| compound | symmetry | functional | remark | formation energy from the elements [eV per atom] |
|---|---|---|---|---|
| Sc5SbAs4 | Immm, #71 | SCAN | doubtful: it includes the strain energy of another functional's geometry | -1.42 |